Computed values

crystal, space group, theory, formation energy from the elements [eV atom⁻¹], measured
F1 La2 N1 Te1, I-4m2, r²SCAN, -2.57, -
Ca1 Cd1 Pt1, Pnma, r²SCAN, -0.79, -
Cl1 I1 Pt1 Te1, P21/m, r²SCAN+rVV10, -0.47, -
In11 La3 Pd1, P4/mmm, r²SCAN, -0.58, -
F7 K3 La1, Cm, r²SCAN, -3.20, -
Ce5 F1 N4, C2/m, r²SCAN, -1.95, -
CaLa5Ag6, Cmmm, r²SCAN, -0.27, -
C12H26Br2N2O2, P-1, r²SCAN+rVV10, -0.30, -
C4H8K2N4NiO10, P21/c, r²SCAN+U+rVV10, -0.83, -
C3 Nb2 Si3 Ta4, C2/c, r²SCAN, -0.59, -
K1 Mn2 O7 Ti2, Imm2, r²SCAN+U, -2.64, -
Al4 Gd3 O12 Sm1, Pm, r²SCAN, -3.59, -
K1 Se6 Th2, Immm, r²SCAN+rVV10, -1.69, -
Rb2 Sb1 Tl1, P21/m, r²SCAN+rVV10, -0.43, -
Ti6O7, P-1, r²SCAN+U, -2.77, -
Bi5 Mg4 Rh2, P2/m, r²SCAN, -0.22, -
Hf2 Ni12 Si7, P-3, r²SCAN, -0.63, -
Pd1 Rh1 Zr4, Cmmm, r²SCAN, -0.54, -
Sr5Fe3F19, Cc, r²SCAN+U, -3.54, -
Au1 C2 Ga1 Mn4, P-6m2, r²SCAN, -0.14, -
Br4 F2 Rb2 Th1, C2/m, r²SCAN+rVV10, -2.63, -
NaMg2InSe4, I-42m, r²SCAN+rVV10, -1.19, -
B1 Cu3 S4, I-42m, r²SCAN, -0.40, -
Lu2 Mo1 O6, C2/c, r²SCAN, -3.16, -
Ag1 Pd3, Imm2, r²SCAN, -0.01, -
SrRh2IrGa4, R-3m, r²SCAN, -0.61, -
Tl3 Y5, P63/mcm, r²SCAN, -0.47, -
Ag6 In2 Mg3, C2/m, r²SCAN, -0.10, -
Sc4Au5Zn, P4/mmm, r²SCAN, -0.75, -
Al1 In3 Zr12, P4/mmm, r²SCAN, -0.30, -
EuGe2-type calcium disilicide, -, r²SCAN, -0.41, CaSi2 (R-3m): formation enthalpy = -151.04 kJ/mol
TiRh4Pt4, Cm, r²SCAN, -0.39, -